Computed values

Q: What does LC-ωPBE give for Li2GeSSe2 (Imm2)?
A: The calculated band gap is 6.10 eV.

Task: estimate the GGA-PBEsol result for Rh2NiCu4 (I4/mmm) (on the lattice of Rh2NiZn4).
Answer: calculated band gap 0.00 eV

Task: estimate the BEEF-vdW result for SrYAu2Zn2 (P-3m1).
Answer: calculated band gap 0.00 eV

Q: What does HSE give for YCo4Ga (F-43m) (-1% uniaxial strain along [001])?
A: The calculated band gap is 0.00 eV.

Task: estimate the HISS+SOC result for Bi4S3 (#166) (using the Bi4Se3 cell parameters).
Answer: calculated band gap 0.00 eV

Task: estimate the r2SCAN+D3(BJ)-ATM result for Mg2HfZn6 (P6/mmm).
Answer: calculated band gap 0.00 eV

Q: What does r2SCAN+D3(BJ) give for Hg4ZnS5 (I-4m2)?
A: The calculated band gap is 0.19 eV.

Task: estimate the optB88-vdW result for IrZnIn2 (#194).
Answer: calculated band gap 0.00 eV